{"compound": "second saddle point along the aqueous acid-hydrolysis pathway for Ge-O bond scission in GeH(SiH3)2-OH by H3O⁺ (SiGe cluster model)", "system": "3 further explicit waters, etchant at 1 mol/L, associative path; at this point: Ge-O breaks and H transfer", "method": "ωB97M-V/SMD//B3LYP-D4", "Ge–O(leaving group) Wiberg bond index": 0.11, "IAO charge on the central Ge atom [e]": 0.45, "IAO charge on the leaving O [e]": -0.75}
{"compound": "second transition state in the aqueous cleavage of the Ge-O bond of GeF3-OSi(OH)3 (a cluster model of a silicate of Ge) by HF with H3O⁺", "system": "3 further explicit waters, etchant at 1 mol/L, its parts already together, associative path; at this point: Ge-O forms", "method": "ωB97M-V/SMD//B3LYP-D4", "Ge–O(leaving group) Wiberg bond index": 0.69, "IAO charge on the central Ge atom [e]": 1.92, "IAO charge on the leaving O [e]": -0.98, "Wiberg index of the developing Ge···O bond": 0.05}
{"compound": "the second transition state in the aqueous cleavage of the Ge-O bond of GeH(SiH3)2-OH (a cluster model of SiGe) by water", "system": "3 further explicit waters, in pure water, associative path; at this point: Ge-O breaks and 2 H transfers", "method": "ωB97M-V/SMD//B3LYP-D4", "Ge–O(leaving group) Wiberg bond index": 0.27, "IAO charge on the central Ge atom [e]": 0.43, "IAO charge on the leaving O [e]": -0.73}